r²SCANh predicts that cobalt niobium chloride (CoNbCl6) (space group P312, trigonal) has a r2SCANh band gap of 1.17 eV and a minimum direct gap minus fundamental gap from r2SCANh of 0.01 eV.
the learned potential PET-MAD, at its own relaxed structure and not DFT's gives ordered Cs0.5K0.5NbO3 (space group P-1, triclinic) a MLIP-relaxed volume of 17.70 Å³ per atom, a formation energy ΔEf predicted by a machine-learned interatomic potential (MLIP) for its own relaxed structure of -2.722 eV per atom and an E_hull (ML potential only, no DFT relaxation) of 34 meV per atom.